DFT results

According to PET-OMAD-S+D3(BJ) (machine-learned potential), a sheet of Sb2Se3 [Pnma, orthorhombic] (1 layer thick) has an energy of cleavage of 0.9 J m⁻².
At the Stillinger-Weber (force field) level, HgZnTe2 [R3m, rhombohedral] shows an average volume per atom of 31 Å^3/atom.
At the DFT (PBE) level, a (010)-oriented surface of Ti2CN [C2/m, monoclinic] (t_film = 7.5 Å) shows an electronic DOS in a window of about ±0.2 eV centered on the Fermi energy of 0.363 states/eV per atom.
In experiments on bulk PtSi (B31, Pnma), the band gap is 0 eV (a metal, no gap). At the rev-vdW-DF2 level, a (001)-oriented surface of orthorhombic PtSi [Pnma, orthorhombic] (t_film = 5.9 Å) shows a theoretical VBM–CBM gap of 0.0 eV.
According to DFT (PBE), a mercury-on-aluminum substitution (Hg_Al) (site 3 of 3) in D023 Al3Zr (8.33% Hg-doped) has an electronic DOS in a window of about ±0.4 eV centered on the Fermi energy of 0.306 states/eV per atom.
At the DFT (PBEsol) level, a (11-20)-oriented surface of SnPb [R-3m, rhombohedral] (t_film = 6.8 Å) shows an electronic DOS in a window of about ±0.2 eV centered on the Fermi energy of 0.419 states/eV per atom.
According to DFT (PBEsol), YSc2InN4 [I4/mmm] has an electron band mass of 0.30 mₑ.
At the DFT (PBE) level, a (11-20)-oriented surface of YLiNCl [R3m, rhombohedral] (t_film = 7.0 Å) shows an electron affinity χ of 1.8 eV.
According to MACE-MPA-0 (machine-learned potential), CuPt-ordered GaInSb2 has an average volume per atom of 33 Å^3/atom.
According to DFT (PBEsol), the (11-20) surface of ScAlO3 [R3m] (9.6 Å film) has an IP of 6.3 eV.
At the rev-vdW-DF2 level, GeBiSbTe4 [R3m, rhombohedral] shows an average volume per atom of 32 Å^3/atom.
According to WC, a (11-20) film of CdMgS2 (slab thickness ca. 8 Å, Miller indices {110} in the underlying cubic lattice, Te substitution at the outermost S positions) has an IP of 5.0 eV.
At the DFT (PBE) level, a (100)-oriented surface of Al2InMgSi2 [Pmn2_1, orthorhombic] (t_film = 7.9 Å) shows an E_vac − EF of 4.1 eV.
At the DFT (PBE) level, a (100)-oriented surface of In3NPAs [Imm2, orthorhombic] (t_film = 6.0 Å) shows an E_vac − EF of 4.6 eV.
At the DFT (PBE) level, a (100)-oriented surface of rutile RhO2 (t_film = 6.7 Å) shows an E_vac − EF of 6.4 eV.
According to HSEsol, Sn2HfS5Se [P3m1, trigonal] has a theoretical largest Eg near the Fermi energy of 1.278 eV and a theoretical gap between the highest occupied and lowest unoccupied levels of 1.278 eV.
At the DFT (PBE) level, Ga substituting for Si (site 3 of 4) in SnSi7 [P-4m2] (1 in 28) shows a lattice constant a of 3.958 angstrom, a c lattice constant of 11.34 angstrom, a mean dopant–neighbour distance over the 4 closest atoms of 2.420 angstrom and a relative variation of the volume per atom of 0.472 %.
According to DFT (PBEsol), a (001) film of Mo (ca. 11 Å thick, outermost molybdenum exchanged for titanium) has a mean nearest-neighbor separation of 2.675 angstrom, a vertical distance between the top and bottom atoms of 9.175 angstrom and a first-neighbor distance from a substitutional site to the film's host atoms of 2.649 angstrom.
According to PET-OMat-S (machine-learned potential), a substitutional arsenic atom (As_C) in C [R-3m, rhombohedral] (+0.5% (111) epitaxial strain, dopant fraction 1/32) has an energy of substitution of 6.3 eV.
According to hybrid DFT (HSE06), a sheet of Sb6Se2Te7 [C2/m, monoclinic] (1 layer thick) has a theoretical VBM–CBM gap of 1.0 eV.
At the LDA (VWN) level, 2H-TaS2 [P63/mmc] shows an electronic DOS in a window of about ±0.2 eV centered on the Fermi energy of 0.754 states/eV per atom.
According to DFT (PBE), a palladium-on-silver substitution (Pd_Ag) in SnAgLi2 [F-43m, cubic] (1 out of 8) has an energy of substitution of -0.7 eV.
According to DFT (PBEsol), Zr4CuLiSb6 [I-42m, tetragonal] has a calculated density of 7.413 g/cm³, a mean nearest-neighbor separation of 2.861 angstrom, a lattice constant a of 5.531 angstrom, a c lattice constant of 17.07 angstrom, a mean nearest-neighbour (NN) distance of copper for a coordination number of 8 of 2.853 angstrom and a mean nearest-neighbour (NN) distance of lithium for a coordination number of 8 of 2.909 angstrom.
At the DFT (PBE) level, a (110)-oriented surface of VTiSi4 [F222, orthorhombic] (t_film = 6.1 Å) shows an E_vac − EF of 4.2 eV.